Computed values

r2SCAN+rVV10 run on Al₀.₆₇Sc₀.₃₃N in the zinc blende structure with zinc occupying 12.5% of the cation sites and compensating vacancies at 4.17% of the nitrogen sites, stress-free, one quasi-random Al26Sc16Zn6N46 cell finished: mean Bader charge on Al atoms = 2.48 e, mean Bader charge on Sc atoms = 1.86 e, mean Bader charge on Zn atoms = 0.94 e, mean Bader charge on N atoms = -2.17 e
r2SCAN+rVV10 run on AlN in the flat-layer P6_3/mmc-type hexagonal structure (planarity imposed), with Mg on 4.17% and Zr on 4.17% of cation sites, stress-free, one quasi-random Al44Mg2Zr2N48 cell finished: mean Bader charge on Al atoms = 2.52 e, mean Bader charge on Mg atoms = 1.71 e, mean Bader charge on Zr atoms = 2.32 e, mean Bader charge on N atoms = -2.48 e
r2SCAN+rVV10 run on wurtzite Al0.67Sc0.33N with B on 8.33% of the cation sites, stress-free, one quasi-random Al28Sc16B4N48 cell finished: mean Bader charge on Al atoms = 2.49 e, mean Bader charge on Sc atoms = 1.89 e, mean Bader charge on B atoms = 2.25 e, mean Bader charge on N atoms = -2.27 e
r2SCAN+rVV10 run on NaCl-type AlN with Yb substituting 8.33% of the cations, stress-free, one quasi-random Al44Yb4N48 cell finished: mean Bader charge on Al atoms = 2.54 e, mean Bader charge on Yb atoms = 1.92 e, mean Bader charge on N atoms = -2.48 e